Compound & Space group & Method & Result \\
\hline
β1-NiZn & - & r2SCAN meta-GGA & unscreened plasma energy of free electrons 6.47 eV; least unscreened plasma energy over polarisations 5.51 eV; lowest plasmon 13.28 eV; plasmonic quality −ε1/ε2 at 633 nm 0.59; sunlight absorbed by an opaque piece 37 %; daylight through a 10 nm film 35 % \\
Tl$_2$NiCrF$_6$ & I4/mmm, #139 & r2SCAN+U & distance to the next valence band of its spin 1.04 eV \\